Simulation summary

## Li2TaNbP2F2 [P-6m2]
SevenNet-0 (machine-learned potential) results
remark: without LO-TO splitting
highest phonon wavenumber at q = 0 (without LO–TO splitting): 501 cm-1

## AuLi2AsTe4 [P-42m]
SevenNet-l3i5 (machine-learned potential) results
atomic volume: 30 Å3/atom

## NbAlN [P4/nmm]
PBE results
atomic volume: 13 Å3/atom

## tetrataenite (NiFe)
r2SCAN results
DOS within ~0.2 eV of EF: 0.592 states/eV per atom
Fermi-surface average of vF: 5.368 10⁵ m/s
spin polarization near the Fermi level: -55.93 %
maximum spin magnetic moment on a single atom: 2.930 Bohr magnetons
measured: Fe0.5Ni0.5 (alloy, Fm-3m): ordered moment 2.6 μB (for Fe, neutron diffraction and magnetometry)

## GaAlAsSb [P3m1]
PET-OMAD-S (machine-learned potential) results
GH: 29.99 GPa
Hill-averaged Young's modulus: 76.23 GPa
elastic stiffness c11: 97.52 GPa
elastic stiffness c12: 38.39 GPa
elastic stiffness c13: 27.88 GPa
elastic stiffness c33: 116.2 GPa

## GaVC2 [P6_3mc]
PBEsol results
harmonic average of the effective mass of holes over crystal directions: 0.489 m0

## ZrIr3B2 [P6/mmm]
PBE results
calculated density: 14.56 g/cm³
mean distance to the closest neighbouring atom: 2.347 Å
cell length a: 5.421 Å
lattice parameter c: 3.089 Å
mean distance d_avg of the 4 nearest atoms from the Ir site: 2.199 Å

## β′-AgZn [Pm-3m], applied [001]–[110] shear of +0.75%
r2SCAN results
DOS within ~0.2 eV of EF: 0.233 states/eV per atom
Fermi-surface average of vF: 14.70 10⁵ m/s
E_strained − E_unstrained: 0.075 meV atom⁻¹
τ: 0.310 GPa

## Ga4InAs5 [R3m]
GFN1-xTB (tight binding) results
GH: 26.06 GPa
Hill-averaged Young's modulus: 68.03 GPa
elastic stiffness c11: 96.40 GPa
elastic stiffness c12: 40.05 GPa
elastic stiffness c13: 35.55 GPa
elastic stiffness c33: 108.7 GPa

## GeSi5C6 [P3m1]
optB88-vdW results
remark: doubtful: it includes the strain energy of another functional's geometry
ΔEf: -0.2 eV/atom

## Al4Te2SeS [P3m1]
r²SCAN+D4 results
calculated lowest direct bandgap: 1.749 eV

## W3MoTe8 [P-6m2]
r²SCAN+rVV10 results
bulk modulus B: 40 GPa